1. amorphous HfO$_{2}$ with 6.7 OH/nm², reaction O-H* + Hf(NEtMe)4 → O-Hf(NEtMe)3* + HNEtMe (Hf(NEtMe)4 = tetrakis(ethylmethylamido)hafnium) at a full inhibitor layer of (dimethylamino)trimethylsilane (bound by SiMe3(NMe2) + H* → SiC3H9* + C2H7N; 2.5 per nm²), less one molecule per cell,, 1.19 nm² cell, gas at 10 Pa: transition-state theory on HSE06-D3(BJ)//r2SCAN+rVV10 (remark: not checked against measurements; from a constrained structure, not a true saddle; one patch of a glass that a learned potential made; the top may be a constrained point on the way into the layer; with estimated vibrations) log10 of the reverse rate constant in s⁻¹ at 250 °C 3.2